Crystal	Case	Functional	Result
monoclinic gallium(III) oxide	Al-on-Ga substitution paired with a Ca-on-Ga substitution, charge +1, spin 1, on the Ga site with 6 O at a mean 2.00 Å and the Ga site with 6 O at a mean 2.00 Å, about C1 symmetry, nucleus: Ga with 4 O at 1.80 to 1.90 Å, 1.9 Å from the atom with the most spin	PBEsol on HSE06 geometries	⁶⁹Ga quadrupole coupling constant 27.1 MHz; spin-up minus spin-down electron count in the atom's Voronoi cell -0.003 electrons
gallium(III) nitride (GaN)	S-on-N substitution paired with a N monovacancy, charge +1, spin 1/2, about C1 symmetry, nucleus: Ga with 3 N at 1.93 to 1.95 Å, with the most spin	HSE06	⁶⁹Ga quadrupole coupling constant 38.5 MHz; η 0.37; spin-up minus spin-down electron count in the atom's Voronoi cell 0.167 electrons; site-projected net spin of s character (PAW sphere) 0.033 electrons; PAW-sphere p spin population of the atom 0.054 electrons; atomic d spin population ρ_d (PAW sphere) 0.006 electrons